Computed values

Formula; Case; Theory; Remark; Effective formation energy at 300 °C relative to the stoichiometric bulk crystal [eV]
the Mo adatom on Mo/Si-terminated C11b MoSi2(110); ideal cut; r2SCAN; "not checked against measurements; its lowest form is Mo on Si's site plus Si adatom; uses lower magnetic states in which it wasn't relaxed; this ideal face wouldn't be stable in equilibrium; may not be converged with the cell's size"; 1.96
Ti adatom on Si/Ti-terminated C54 TiSi2(100); simple bulk cut, cell setting with c > b > a; PBEsol; "not checked against measurements; may depend on the cell's size; may not be converged with the cell's size; uses lower magnetic states in which it wasn't relaxed; this ideal face wouldn't be stable in equilibrium"; 0.16